Calculated properties

Compound, Case, Functional, Remark, Result
"initially bare GaAs(110), after adsorbing 8.9 Cl per nm²", "removal of one surface atom as GaCl3(g), 1.35 nm² cell", HSE06//r2SCAN+rVV10, "not checked against measurements; a rebuilt layer, which a real surface needn't reach; an upper bound", "energy cost of removal at the easiest site found, with any ligands abstracted from the surface 0.21 eV"
amorphous In-Ga-Zn oxide (In:Ga:Zn = 2:1:3), "In atom (neighbours O at 2.09, 2.12, 2.17 and 2.19 Å; H at 1.80 Å; nearest metal In at 3.29 Å; 1.8 Å from the defect) at an O vacancy holding one H (charge -1; as H on metal; the missing O was bonded to 3 In and 1 Zn; nearest metals In at 2.0 Å, Zn at 2.4 Å, In at 2.4 Å, In at 2.5 Å and Zn at 2.9 Å)", r2SCAN, "such values missed their lab check, which had only other elements; a learned potential made the glass; metals trap two of the electrons, and in HSE06 such forms are almost never as stable as charge +1; includes a lasting rearrangement of the glass", quadrupole coupling constant C_Q of ¹¹⁵In -324 MHz; asymmetry η_Q of the quadrupole coupling tensor 0.63
"aqueous conversion of [ScCl(H2O)5]²⁺ (octahedral, singlet) to [ScCl(H2O)7]²⁺ (square antiprismatic, singlet)", balanced with H2O(l), LC-ωPBE-D3(BJ)/SMD//B3LYP-D4 with no outer waters, not checked against measurements, standard Gibbs energy difference (products − reactants) at 25 °C 33.0 kJ/mol
monoclinic zirconium(IV) oxide, "Sc atom occupying a Zr lattice site adjacent to a Sc atom occupying a Zr lattice site, charge -1, spin 1/2, about C1 symmetry, nucleus: Zr with 7 O at 2.05 to 2.24 Å, 2.24 Å from the atom with the most spin", r2SCAN on HSE06 geometries, this charge is never the stable one, ⁹¹Zr nuclear quadrupole coupling constant (NQCC) -31.8 MHz; net spin within the atom's Voronoi cell -0.014 electrons
SiI2N(CH3)2/Ti5Si3(0001) with mixed Si/Ti termination, -, rev-vdW-DF2, "the program warned about an electronic state; some starts fell apart, so it may be short-lived", minimum adsorbate–surface N–Ti distance 2.33 Å; minimum adsorbate–surface Si–Ti distance 2.55 Å; minimum adsorbate–surface I–Ti distance 2.95 Å; intramolecular C–N bond length of the adsorbed species 1.48 Å; intramolecular N–Si bond length of the adsorbed species 1.80 Å; intramolecular Si–I bond length of the adsorbed species 2.61 Å
ZrCl4 adsorbed on α-Al2O3(0001) fluorinated to 5.1 terminal (μ1) F and 5.1 bridging F per nm², "molecular adsorption, coverage 0.73 nm⁻²", r2SCAN+rVV10, -, adsorbate net charge from Bader analysis 0.03 e; change in vacuum level on adsorption -0.64 eV
"reconstructed, unterminated β-Si3N4(0001) slab", "one impact of a neutral 25 eV Cl atom, incident along the normal, aimed at a point 0.1 Å from the highest Si atom, on a line that passes 0.10 Å from Si 0.6 Å below the top and 1.66 Å from N at the top, slab at 0 K, at the moment of the greatest force on the projectile", r2SCAN, "not checked against measurements; one trajectory, not a mean", "potential energy U, with U = 0 for the slab at rest and the projectile infinitely far away 13.92 eV"
conversion of CH3C(O)OOH and GeF2(OH)(GeH3) to CH3COOH and GeF2(OH)(OGeH3) in an aqueous medium, "1 M in pure H2O, no dissociation, no explicit solvent waters", DLPNO-CCSD(T)/CBS//B3LYP-D4 plus ωB97M-V/SMD solvation, checked against only a few measurements, ΔG_rxn at 25 °C -350.1 kJ/mol
bare In0.5Ga0.5As(110), "etch step *Ga + *AsH2 + HF(g) → *Ga-F + AsH3(g) (HF turning AsH2 into AsH3, with its F going to Ga; once the site has reacted with 2 HF), 1.46 nm² cell", HSE06-D3(BJ)//r2SCAN+rVV10, not checked against measurements; a better way to the gas may need less; a higher saddle may lie on the way; the alloy is an ordered stand-in; the saddle covers only a later part of the step, "overall energy barrier (largest increase from any state to a subsequent one, including desorption) 1.54 eV"
BH3 on the (100) surface of rhodium, -, detailed balance with unit sticking on optB88-vdW//rev-vdW-DF2, the same calculation in rev-vdW-DF2 missed its lab check on binding energies, log10 of the thermal desorption rate constant k_des in s⁻¹ at 200 °C -11.7; log10 of the thermal desorption rate constant k_des in s⁻¹ at 300 °C -6.9; log10 of the thermal desorption rate constant k_des in s⁻¹ at 400 °C -3.5
unpassivated Si(111) surface in the 2×2 adatom–rest-atom structure, "C atom (bonded to H and 2 C, and to Si of the surface; one of 2 alike) of intact adsorbed aniline, areal coverage of 0.65 per square nanometer", r2SCAN ΔSCF on r2SCAN+rVV10 geometries, not checked against measurements; the real surface's full reconstruction is left out, "core-electron binding-energy shift of C 1s relative to C bonded to H and 2 C in aniline vapour, averaged over 2 such atoms -0.85 eV; initial-state part of the C 1s shift (relative to C bonded to H and 2 C in gaseous aniline, a mean over 2 such atoms) 1.23 eV; final-state (screening) part of the C 1s shift (relative to C bonded to H and 2 C in gaseous aniline, a mean over 2 such atoms) -2.08 eV"
"bare θ-TaN(0001), ending in Ta", "Cl atom (in Cl2Hf; bonded to Hf, and to Ta of the surface; one of 2 alike) of reacted HfCl4 (split into Cl2Hf (on Ta) and 2 × Cl (on Ta)), coverage 1.12 per nm²", PBEsol ΔSCF on r2SCAN+rVV10 geometries, "its lab check passed, but had no case like this; the surface is metastable, as it has a lower form; other products may be lower", BE(Cl 2p3/2) relative to the Fermi edge with single-line experimental calibration 199.15 eV
3C-carborundum, "vanadium atom occupying a C lattice site, charge state +1, 2 unpaired electrons, off-site V resembling a vacancy-interstitial pair", HSE06, -, V–C distance for the 2 nearest C atoms among the neighbors of V and of its initial site 2.13 Å; spring constant for stretching between vanadium and each of the 2 closest carbon atoms adjacent to it or to its initial position 6.1 eV/Å²; distance r(V–C) to the 3rd nearest of the C atoms adjacent to V or to its site before relaxation 2.17 Å; radial force constant for the 3rd shortest V–C contact (counting C atoms neighbouring V or its unrelaxed site) 6.0 eV/Å²; minimum vanadium–silicon separation within the combined coordination environment of V and its starting site 2.21 Å; k_stretch(V–Si) for the Si closest to V among those adjacent to it or to its initial site 14.6 eV/Å²
(110) superlattice composed of the perovskites SrTiO3 and SrSnO3, "stacking: 1/1 cation planes, applied stress: none, space group: P21", r2SCAN+rVV10, not checked against measurements, fractional contribution of oxygen to the valence band edge 0.97; fraction of Ti character at the bottom of the conduction band 0.82; fraction of O character at the bottom of the conduction band 0.14
B3 aluminium arsenide, "O atom occupying an As lattice site adjacent to an Al monovacancy, ground-state configuration in each charge state", HSE06, the spin is unsure; it may have changed its form; not checked against measurements, "(0/-1) transition level above the valence band maximum under -2% biaxial (001) in-plane strain, for the lowest-energy orientation 0.560 eV"
H-terminated Si0.5Ge0.5(100)-(2×1) with one H per dimer atom, "etch step (*Si)Ge(OH)3 + H2O(g) → *SiH + Ge(OH)4(g) (H2O breaking the last Ge-Si back bond; once the site has reacted with 2 H2O), Ge site with initial Ge-O bond lengths of 1.78, 1.79 and 1.80 Å and Ge-Si of 2.39 Å, cleavage of the 2.39 Å bond, 1.22 nm² surface cell", r2SCAN+rVV10, one random arrangement of the alloy, "change in surface-normal dipole per cell at the TS vs. the pre-reaction surface (outward positive) 0.15 e Å; q_Hirshfeld(reacting Si, TS) -0.08 e; q_Hirshfeld(reacting Ge, TS) 0.62 e; q_Hirshfeld(reacting O, TS) -0.15 e; q_Hirshfeld(reacting H, TS) 0.07 e"